## clean 2×1-reconstructed Si(001) surface, band of the scissor of SiH2 bonded to two Si (one mode per cell) at the reacting site after the step SiH2(g) → SiH2* (at the two atoms of one dimer (bare Si and bare Si)), 2.4 nm² cell
DFT (PBEsol) results
remark: not checked against measurements; the product may have lower forms
IR intensity per cell from the dynamic dipole normal to the surface: 52 km/mol

## hydroxylated (101) face of α-cristobalite SiO2 with 4.9 OH nm⁻² present as single silanols, band of the bend of CH bonded to two C and Hf (mixed with the C-C stretch of CH bonded to two C and Hf; the highest in wavenumber of 6 such; 2 modes per cell) at the reacting site after the step O-Hf(C5H5)(NMe2)2* → O-HfH(C5H5)(NMe2)* + MeN=CH2 (earlier: HfCp(NMe2)3 binds at O-H and loses NMe2 as HNMe2), 1.6 nm² cell
DFT (PBEsol) results
remark: not checked against measurements; the product may have lower forms; rough, from few k-points
integrated IR absorption intensity per cell, summed over both in-plane polarisations: 15 km/mol